Simulation summary

[r2SCAN] BiK₂F₈ (C2/m, #12): mean Bader atomic volume of potassium = 19.6 Å3, mean Bader atomic volume of bismuth = 11.7 Å3, mean Bader atomic volume of fluorine = 16.9 Å3
[r2SCAN+U] KMoF6 (Immm): mean Bader atomic volume of potassium = 20.4 Å3, mean Bader atomic volume of molybdenum = 8.9 Å3, mean Bader atomic volume of fluorine = 16.9 Å3
[r2SCAN] ordered W₀.₅Mo₀.₅ (Fd3̄m, #227): mean Bader atomic volume of tungsten = 16.6 Å3, mean Bader atomic volume of molybdenum = 14.9 Å3
[r2SCAN] AlNbNi₂ (Fm3̄m, #225): mean Bader atomic volume of nickel = 15.7 Å3, mean Bader atomic volume of niobium = 13.4 Å3, mean Bader atomic volume of aluminum = 7.8 Å3